Computed values

diamond (C), complex of Mg at a substitutional site and Sn at a substitutional site, charge +2, spin 1, about C3v symmetry, nucleus: Sn with 6 C at 2.01 to 2.29 Å and 1 Mg at 2.25 Å, part of the defect, 2.01 Å from the atom with the most spin | r²SCAN on HSE06 geometries (remark: probably depends on the cell's size; the isotropic part lacks core polarization) | ¹¹⁹Sn isotropic hyperfine parameter: 782 MHz | axial component b of the tin-119 hyperfine tensor (A∥ = A$_{iso}$ + 2b): 17.3 MHz
aqueous cleavage of the Si-Ge bond of SiH2-Ge on an edge of a ten-atom cage cut from silicon and capped with H, as on a (100) face, with Si elsewhere (a cluster model of SiGe) by HF, 3 extra explicit H2O, [etchant] = 1 M, associative pathway | r²SCAN-D4/SMD//B3LYP-D4 (remark: this method missed its lab check; no saddle was found, so a constrained structure stands in for it) | Gibbs free energy change ΔG on going from the separated reactants to the second TS (Si–Ge scission) at 25 °C: 95.4 kJ mol⁻¹
rutile SnO2 [P42/mnm], Cr on Sn's site, charge 0, spin 1, about D2h symmetry, nucleus: Sn with 6 O at 2.05 to 2.11 Å, 3.68 Å from the atom with the most spin, mean of 4 alike | DD-PBE0 on HSE06 geometries (remark: the isotropic part lacks core polarization) | ¹¹⁹Sn isotropic hyperfine parameter: -29.3 MHz | axial component b of the tin-119 hyperfine tensor (A∥ = A$_{iso}$ + 2b): -1.94 MHz
substitutional Pd on a top-layer N site of the TiN(100) surface, palladium relaxes away from the ideal site | rev-vdW-DF2 (remark: this method missed its lab check on pure metals) | E$_f$(Pd_N) with μ_Pd from bulk Pd and μ_N = E(NH$_3$, g) − 3/2 E(H$_2$): 1.79 eV | E$_{seg}$ (vs. equivalent site 4.3 Å deep, negative when this site is preferred): -4.47 eV
alpha-cristobalite SiO$_2$ (101) surface, single silanol coverage 4.9 /nm², reaction O-ZnCl* + H → O-Zn* + HCl (ligand's removal by a hydrogen atom; following O-H* + ZnCl2 → O-ZnCl* + HCl; the grafted Zn is bonded to one O and one OH of the surface), 1.63 nm² slab cell | r²SCAN+rVV10 | TS distance between the H and Cl atoms that become bonded: 1.49 Å | d(Zn–Cl) at the TS (bond cleaved): 2.40 Å | lower-bound estimate of the transition structure's imaginary frequency: 257 cm⁻¹
m-ZrO$_2$, Be atom occupying a Zr lattice site, charge 0, atom: Zr with 7 O at 2.04 to 2.29 Å and 1 Be at 2.79 Å, 2.8 Å from the defect | PBEsol ΔSCF on r²SCAN geometries (remark: such values missed their lab check, which had only other elements; metastable, as the same atoms form a lower defect) | Zr 3d BE shift vs. pristine crystal: -0.04 eV
COOH(ads) → CO$_2$(ads) + H(ads) on the Rh(100) surface | harmonic transition-state theory on RPBE//rev-vdW-DF2 | lg(k$_{fwd}$/s⁻¹) at 200 °C: 5.9 | lg(k$_{fwd}$/s⁻¹) at 300 °C: 7.3 | lg(k$_{fwd}$/s⁻¹) at 400 °C: 8.3 | log10 of the reverse rate constant in s⁻¹ at 300 °C, per site at unit coverages: 7.4
[Mn(CH$_2$N$_5$)$_2$(H$_2$O)$_4$] species in an aqueous medium, octahedral, sextet, ligand bound by 2 ring N; ligand, in any protonation state: 5-aminotetrazolate | B3LYP-D4/C-PCM with no outer waters | shortest bond length from Mn to the ligand's ring N: 2.194 Å | longest bond length from Mn to the ligand's ring N: 2.204 Å | shortest Mn–O(water) distance: 2.239 Å | longest Mn–OH2 bond length: 2.294 Å